Calculated properties

DFT-PBEsol gives trigonal Sc9Bi3C2N (P-3m1) a formation energy from the elements of -0.87 eV atom⁻¹.
DFT (LDA) predicts that CaMgSi2P4 (I-4) (remark: doubtful: it includes the strain energy of another functional's geometry) has a formation energy from the elements of -0.52 eV atom⁻¹.
hybrid DFT (HSE06) gives Ta4Ru3Al (P4/mmm) (remark: doubtful: it includes the strain energy of another functional's geometry) a formation energy from the elements of -0.39 eV atom⁻¹.
DFT-PBEsol gives rhombohedral MgLu2TiO6 (R-3) a formation energy from the elements of -3.25 eV atom⁻¹.